DFT results

- hexagonal MoIr₃ in P6₃/mmc, No. 194, Y incorporated on the Ir sublattice (YIr), 1/18 substitution: HISS D(E) averaged from about 0.4 eV below to about 0.4 eV above EF 0.488 states/eV per atom
- orthorhombic NiAu₅Cu₆ in Cmmm, No. 65, neutral Au-site vacancy (VAu) (site 1 of 3), calculated in a cell of 36 atoms: HISS D(E) averaged from about 0.4 eV below to about 0.4 eV above EF 0.210 states/eV per atom
- Sc2NO in R-3m, Zr substituting for Sc, 1 in 26: r²SCAN+SOC D(E) averaged from about 0.4 eV below to about 0.4 eV above EF 0.261 states/eV per atom
- monoclinic MgYRh₂Sn₂ in C2/m, No. 12: optB88-vdW D(E) averaged from about 0.4 eV below to about 0.4 eV above EF 0.517 states/eV per atom
- trigonal HgGeSe in P3m1, No. 156: rVV10 D(E) averaged from about 0.4 eV below to about 0.4 eV above EF 0.210 states/eV per atom
- rhombohedral MoAl₅ in R3̄c, No. 167: rev-vdW-DF2 D(E) averaged from about 0.4 eV below to about 0.4 eV above EF 0.260 states/eV per atom
- cubic U₄Re₇Si₆ in Im3̄m, No. 229, Ga incorporated on the Si sublattice (GaSi), 1/12 substitution: HSEsol D(E) averaged from about 0.4 eV below to about 0.4 eV above EF 0.486 states/eV per atom
- tetragonal Ag₂ZnGeTe₄ in I4̄2m, No. 121, Bi incorporated on the Te sublattice (BiTe), 1/16 substitution: r2SCAN D(E) averaged from about 0.4 eV below to about 0.4 eV above EF 0.217 states/eV per atom
- ZrS in P4/nmm, W substituting for Zr, 12.5% W: HSE06 (remark: doubtful: the average over energy may be far from the value at the Fermi level itself, and can even change the other way) D(E) averaged from about 0.4 eV below to about 0.4 eV above EF 0.300 states/eV per atom
- tetragonal ordered Ba₂SrAl₀.₅Ga₀.₅O in I4/mmm, No. 139: vdW-DF3-opt1 D(E) averaged from about 0.4 eV below to about 0.4 eV above EF 0.667 states/eV per atom, G_Hill 22.70 GPa, Young's modulus (Voigt–Reuss–Hill average) 57.12 GPa, Poisson's ratio from the Hill-averaged bulk and shear moduli 0.259, longitudinal sound speed in the polycrystalline material 3.821 km/s, shear sound speed (polycrystalline) 2.181 km/s
- Sc2InS in R-3m, Se substituting for S, 1 in 7: PBEsol D(E) averaged from about 0.4 eV below to about 0.4 eV above EF 0.502 states/eV per atom
- tetragonal Ti₃TaRu₂ in P4/mmm, No. 123, neutral Ti-site vacancy (VTi) (8-fold site), calculated in a cell of 24 atoms: OFR2 D(E) averaged from about 0.4 eV below to about 0.4 eV above EF 0.781 states/eV per atom
- VTa4NbC6 in P3m1, neutral Nb vacancy, 48-atom cell: HSEsol D(E) averaged from about 0.4 eV below to about 0.4 eV above EF 0.246 states/eV per atom
- hexagonal Nb₅Si₃ in P6₃/mcm, No. 193, Sb incorporated on the Nb sublattice (SbNb) (8-fold site), 1/20 substitution: AM05 D(E) averaged from about 0.4 eV below to about 0.4 eV above EF 0.713 states/eV per atom
- Ba2Ag4SnGe3 in P-4m2, neutral Ba vacancy, 30-atom cell: HSE12 D(E) averaged from about 0.4 eV below to about 0.4 eV above EF 0.416 states/eV per atom
- tetragonal SrInBi₂ in P4/mmm, No. 123, neutral interstitial In (Inᵢ), calculated in a cell of 32 atoms: HSE06 D(E) averaged from about 0.4 eV below to about 0.4 eV above EF 0.394 states/eV per atom
- tetragonal W₆PtNi in P4/mmm, No. 123, Fe incorporated on the Ni sublattice (FeNi), 1/4 substitution: PBEsol D(E) averaged from about 0.4 eV below to about 0.4 eV above EF 0.832 states/eV per atom, spin polarization near the Fermi level -3.62 %, maximum site-projected spin moment 1.646 μ_B
- orthorhombic Ni₅PdSi₃ in Amm2, No. 38: PBEsol D(E) averaged from about 0.4 eV below to about 0.4 eV above EF 0.379 states/eV per atom, highest Gamma-point phonon wavenumber of the calculated cell 421.9 1/cm
- orthorhombic Cu₃ZnAl₂ in Imma, No. 74, neutral Cu-site vacancy (VCu) (14-fold site), calculated in a cell of 24 atoms: HSE06 D(E) averaged from about 0.4 eV below to about 0.4 eV above EF 0.151 states/eV per atom
- trigonal Ba₃Zr₂TaO₉ in P3̄m1, No. 164, Hf incorporated on the Zr sublattice (HfZr), 1/4 substitution: HSE06 D(E) averaged from about 0.4 eV below to about 0.4 eV above EF 0.171 states/eV per atom
- hexagonal PdAu₃Cu₂In₃ in P6̄2m, No. 189, neutral interstitial N atom (Nᵢ), calculated in a cell of 27 atoms: r²SCAN+SOC D(E) averaged from about 0.4 eV below to about 0.4 eV above EF 0.308 states/eV per atom
- tetragonal TiTaCo₂ in P4/mmm, No. 123, neutral Ti-on-Ta antisite defect (TiTa), calculated in a cell of 32 atoms: HSE06 D(E) averaged from about 0.4 eV below to about 0.4 eV above EF 0.334 states/eV per atom
- trigonal Zr₄Sn₂CN in P3̄m1, No. 164, neutral Zr-site vacancy (VZr) (next to 3 N), calculated in a cell of 32 atoms: N12 D(E) averaged from about 0.4 eV below to about 0.4 eV above EF 0.415 states/eV per atom
- orthorhombic SrIrGe₃ in Fmm2, No. 42: rMS-RPBEl D(E) averaged from about 0.4 eV below to about 0.4 eV above EF 0.367 states/eV per atom